DFT results

| Formula | Space group | Functional | Remark | Energy of mixing from SrBrI and SrClI in the C2/m structure [meV/atom] |
|---|---|---|---|---|
| Sr2BrClI2 | Cm | HSE06 | doubtful: it includes the strain energy of another functional's geometry | 9.087 |